DFT results

The Oᵢ defect in β-silicon nitride (charge 0) was studied in r2SCAN (remark: such values missed their lab check), where its initial-state N 1s binding-energy shift from the perfect crystal (one atom 1.5 Å from the defect's centre) equals 2.45 eV, its initial-state N 1s binding-energy shift from the perfect crystal (mean over 2 atoms 2.5 Å from the defect's centre) equals -0.27 eV, its initial-state N 1s binding-energy shift from the perfect crystal (mean over 3 atoms 2.8 Å from the defect's centre) equals 0.05 eV, its initial-state N 1s binding-energy shift from the perfect crystal (one atom 3.1 Å from the defect's centre) equals -0.02 eV and its initial-state N 1s binding-energy shift from the perfect crystal (mean over 2 atoms 3.3 Å from the defect's centre) equals 0.18 eV.